Within r²SCAN, rhombohedral In4NP3 in R3m is found to have an enthalpy of formation of -0.17 eV per atom.
Within MACE-MPA-0 (machine-learned potential), cubic Co2P in Fm-3m is found to have a bulk modulus B of 208 GPa.